Calculated properties

According to r2SCAN+rVV10, the reaction Ta-O + H2 → Ta-H + H-O of one molecule with one Ta-O bond in Ta2O5 (amorphous) (at one 2.02 Å bond picked as typical, with the attacked Ta bonded to 6 O, and the leaving O to 2 Ta at an angle of 167° to the bond, before the molecule comes) (remark: a learned potential made the glass) has a Bader charge on the attacked Ta atom of 2.99 e and a Bader charge of the leaving oxygen of -1.13 e.